First-principles data

We ran DFT (PBE) on the (010) surface of TiTaSi4 in P21/m (3.6 Å film) and found that its theoretical band-gap energy is 0.0 eV.

We ran DFT (PBEsol) on zinc silicon nitride in P3m1, #156 and found that its bulk modulus B is 184 GPa.

When a Mn_Li center (site 1 of 2) in β-trilithium phosphate (Mn doping level: 16.7%) is calculated with DFT (PBEsol) (remark: doubtful: the cells may differ in a second way, such as a distortion that only some of them made, so their differences needn't come from the stated change), the highest spin magnetic moment among all atomic sites is 3.793 μB.

When a v_Ba^0 center in cubic barium tin oxide in Pm-3m, #221 (35-atom supercell) is calculated with PBE+D3(BJ), the net μ_spin per cell is 1.986 μB and the highest spin magnetic moment among all atomic sites is 0.104 μB.

We ran rSCAN on a silicon-I(311) slab (d_slab = 9.8 Å, hydrogen termination) and found that its IP is 5.2 eV.

We ran DFT (PBE) on a rubidium fluoride(001) slab in Fm-3m, #225 (13.7 Å thick layer) and found that its IP is 5.6 eV.

When the (11-20) facet of CdHg2S3 (cadmium mercury sulfide) in P3m1, #156 (8.3 Å thick layer) is calculated with DFT (PBE) (remark: doubtful: it includes the strain energy of another functional's geometry), the surface energy is 0.2 J m-2.

We ran RPBE on In6Se5S in Cm, #8 and found that its theoretical band-gap energy is 0.5 eV.

When a Sc_Lu center in L21 InAu2Lu (Sc doping level: 25%) is calculated with SCAN, the electronic density of states near the Fermi level (within about 0.4 eV) is 0.343 states/eV per atom.

When PtPdSTe in Pmm2, #25 is calculated with PET-MAD-S 1.6 (machine-learned potential), the bulk modulus B is 93 GPa.

We ran MACE-MPA-0 (machine-learned potential) on InAl3Ga2N6 in Cm and found that its volume per atom is 12 Å^3/atom.

When a sheet of BiSb3Te6 in Cm (1 layer) is calculated with PBE+D3(BJ), the EA is 3.9 eV.

We ran PBE+D3(BJ) on Al4SbAs3 in P-43m, #215 and found that its hole effective mass (harmonic mean over directions) is 0.209 m0.

When a Hg_Al center in AlBSb2 in R3m, #160 (site fraction 1/7) is calculated with DFT (PBEsol), the electronic density of states near the Fermi level (within about 0.4 eV) is 0.162 states/eV per atom.

We ran DFT (r2SCAN) on TlYS2 (thallium yttrium sulfide) in R-3m, #166 and found that its theoretical max. energy gap near EF is 1.783 eV and its theoretical occupied-unoccupied gap is 1.783 eV.

We ran HSE06@PBE on a sheet of PbSnO2 in Pmma (2 layers) and found that its EA is 2.7 eV.

When the (001) facet of W2MoSi6 (tungsten molybdenum silicide) in C222, #21 (6.6 Å thick layer) is calculated with DFT (PBE), the work function φ is 4.3 eV.

When Li3Ga2 intermetallic in R-3m, #166 is calculated with r2SCAN+D3(BJ), the theoretical band-gap energy is 0.0 eV.

We ran SevenNet-l3i5 (machine-learned potential) on Sr2Cu3NiAs4 in C222 and found that its volume per atom is 19 Å^3/atom.

When the (0001) surface of α-quartz GeO2 in P3221 (5.8 Å film) is calculated with DFT (PBE), the average nearest-neighbor distance ⟨dNN⟩ is 1.729 angstrom, the slab thickness d between the centres of the outermost atoms is 5.108 angstrom and the shortest nearest-neighbor distance is 1.662 angstrom.

We ran DFT (PBEsol) on the (11-20) surface of α-GeTe in R3m (6.2 Å film) and found that its average nearest-neighbor distance ⟨dNN⟩ is 2.670 angstrom, its slab thickness d between the centres of the outermost atoms is 4.036 angstrom and its shortest nearest-neighbor distance is 2.564 angstrom.

We ran DFT (PBEsol) on a hexagonal lanthanum oxysulfide(10-11) slab (12.4 Å thick layer) and found that its theoretical smallest valence-to-conduction band gap at the same k-point is 2.920 eV.

We ran DFT (PBEsol) on MgZnO2 (magnesium zinc oxide) in P3m1, #156 and found that its unit-cell parameter a is 3.268 angstrom, its c lattice constant is 5.127 angstrom, its crystal density is 4.260 g/cm³, its average nearest-neighbor distance ⟨dNN⟩ is 1.973 angstrom and its mean separation ⟨d⟩ between magnesium and its 4 closest neighbors is 1.973 angstrom.

When the (010) facet of NbMn intermetallic in Cmmm, #65 (6.8 Å thick layer) is calculated with DFT (PBE), the net spin moment is 0.6 μB/atom.

We ran DFT (PBE) on zinc-blende SiGe in F-43m and found that its bulk modulus B is 74 GPa.

When a neutral In vacancy in In2Ga3Sb5 in C2 (30-atom cell, from the pure elements) is calculated with r2SCAN+D3(BJ)-ATM (remark: doubtful: it includes the strain energy of another functional's geometry), the E_f is 2.8 eV.

When an Au_Zn center (6-fold site) in tetragonal zinc orthotitanate (site fraction 1/8) is calculated with DFT (PBEsol) (remark: doubtful: the k-mesh, or the interpolation on it, may be too coarse), the net μ_spin per cell is 0.111 μB and the highest spin magnetic moment among all atomic sites is 0.049 μB.

We ran TPSS on the (001) surface of galena (PbS) in Fm-3m (17.7 Å film) and found that its IP is 4.3 eV. Experimentally, PbS (Fm-3m) has an ionisation energy of 5 eV (photoemission threshold).

We ran DFT (PBE) on the (11-20) facet of InGaAlAs3 (indium gallium aluminum arsenide) in P3m1, #156 (8.3 Å thick layer) and found that its average nearest-neighbor distance ⟨dNN⟩ is 2.502 angstrom, its slab thickness d between the centres of the outermost atoms is 7.166 angstrom and its shortest nearest-neighbor distance is 2.455 angstrom.

We ran DFT (PBE) on a C_N center (site 2 of 4) in alpha-germanium(IV) nitride (site fraction 1/16) and found that its highest spin magnetic moment among all atomic sites is 0.248 μB.

When the (110) facet of NiCuAl2 intermetallic in P4/mmm, #123 (4.1 Å thick layer) is calculated with DFT (PBE), the average nearest-neighbor distance ⟨dNN⟩ is 2.488 angstrom, the slab thickness d between the centres of the outermost atoms is 2.181 angstrom and the shortest nearest-neighbor distance is 2.459 angstrom.

We ran DFT-LDA on sodium bismuth sulfide in R-3m, #166 and found that its volume per atom is 23 Å^3/atom.